* bixbyite In2O3(111) fluorinated to 3.4 bridge-bonded F atoms nm⁻², surface In atom (bonded to 5 O, and to O of the adsorbate; 1.5 Å below the adsorbate-free surface's top heavy atom; one of 2 alike) beside reacted HCOOH (split into CHO2 (on In) and H (on O)), coverage 0.56 × 10¹⁴ cm⁻²: HSE06 ΔSCF on r2SCAN+rVV10 geometries (remark: its lab check passed, but had no case like this; other products may be lower) In 3d5/2 binding energy shift relative to the substrate peak 0.38 eV